Calculated properties

* orthorhombic ordered Cd<sub>0.75</sub>Hg<sub>0.25</sub>S (Pmn2<sub>1</sub>), (010) surface, 14.3 Å thick film: HLE17 calculated energy band gap 1.89 eV
* MgYPdAu, (110) surface slab, approximately 12 Å thick, with Zn on the outermost Au sites: HSE06 calculated energy band gap 0.00 eV
* triclinic LuWO<sub>4</sub>Cl (P-1), neutral Lu vacancy, 42-site supercell: HSE06 calculated largest spacing between adjacent energy levels near the Fermi level 2.261 eV, calculated energy of the lowest unoccupied state relative to the highest occupied state 1.700 eV, total spin magnetic moment of the cell 1 μB, highest spin moment of any atom 0.475 μB
* MgMnBi2S4Cl2 (C2/m): LDA (remark: not the ground state) highest spin moment of any atom 4.638 μB
* AtCl3 (Cmc21): r2SCAN+D3(BJ) (remark: doubtful: it relaxed to a cell whose proportions differ from the given one's by over 8%) calculated energy band gap 1.57 eV
* orthorhombic IrCoNiAl<sub>3</sub> (Amm2), (010) surface, 6.2 Å thick film: PBEsol density of states N(E) averaged over approximately E<sub>F</sub> ± 0.2 eV 0.500 states/eV per atom, highest spin moment of any atom 0.000 μB
* monoclinic Sn<sub>3</sub>Si<sub>4</sub> (C2/m), neutral Sn vacancy (site 3 of 3), 42-atom simulation cell, Sn-rich chemical potentials: r2SCAN formation energy E<sub>f</sub> 3.66 eV
* monoclinic InGeTe<sub>3</sub> (P2<sub>1</sub>/m): HSE06 (remark: doubtful: it includes the strain energy of another functional's geometry) ΔE<sub>f</sub> -0.14 eV/atom